compound; space group; method; remark; enthalpy of formation [eV atom⁻¹]
Mg2SnY3; P-3m1, No. 164; PET-OMat-S (machine-learned potential); -; -0.35
KLuTe2; R-3m, No. 166; HSE06; doubtful: it includes the strain energy of another functional's geometry; -1.54
O8VW3; Pmmm, No. 47; r2SCAN; -; -2.18
CrNi6Pd; P4/mmm, No. 123; PET-OMat-S (machine-learned potential); -; 0.01
GaNTi6; R-3, No. 148; SCAN+rVV10; doubtful: it includes the strain energy of another functional's geometry; -0.71
Br2H2OSZr2; Pm, No. 6; MACE-MPA-0+D3(BJ) (machine-learned potential); -; -1.60
ordered Ca2IrCoAl0.5Ga0.5; C2, No. 5; PBEsol; -; -0.32
Nb5Sn; Cmmm; r2SCAN+SOC; -; -0.13
MgHgSeTe; Pmm2; LAK; -; -0.60
BiHfN4Zr2; P2/m, No. 10; vdW-DF3-opt1; -; -1.16
ZnHgSSe; P2/m; PET-OMAD-S (machine-learned potential); -; -0.23
Mg4O9Ta2; P3, No. 143; LDA; doubtful: it includes the strain energy of another functional's geometry; -2.95
AsS4Sc4; I4/m, No. 87; WC; doubtful: it includes the strain energy of another functional's geometry; -1.93
ordered Ba2AlGeAs0.5P0.5; Pm, No. 6; PBEsol; -; -0.71
Tl2HCl; P4/mmm; PET-OMAD-S (machine-learned potential); -; -0.16
MnPd6Zn; P4/mmm, No. 123; MACE-MPA-0 (machine-learned potential); -; -0.29
Cd6Se5Te; P-3m1; PET-OMAD-S (machine-learned potential); -; -0.43
Cd2Pb; Fm-3m, No. 225; r2SCAN; -; 0.12
Co3Ni4; R3, No. 146; OFR2; doubtful: it includes the strain energy of another functional's geometry; 0.00
BaGa2Se2Te2; Cccm; PBEsol; -; -0.91
HfMgPd2; Fm-3m, No. 225; RPA@r2SCAN; -; -0.70
NaMoGa2F6; Fm-3m; r2SCAN; -; -2.25
LiCrSe2; R-3m; PBEsol; -; -0.79
ordered BaLi2SnSe0.5S2.5Te; Cm, No. 8; PET-OMat-S+D3(BJ) (machine-learned potential); -; -1.22
RbScS2; P63/mmc; r2SCAN; -; -2.03
ordered PtSi0.5Sn0.5; Fdd2, No. 43; SOGGA; -; -0.63
NaO4Ti2; Imm2, No. 44; PBEsol; -; -2.77
O6Pb2TaTi; P4/mmm, No. 123; SCAN+rVV10; -; -2.46
ordered TiSnS3.5Se0.5; P3m1, No. 156; rVV10; -; -0.90
Ti3MoZn2; Cmmm; LDA; doubtful: it includes the strain energy of another functional's geometry; -0.21
Rb3AgH4; Imm2; r2SCAN; -; -0.15
Sc2PAs; P63/mmc; r2SCAN; -; -1.63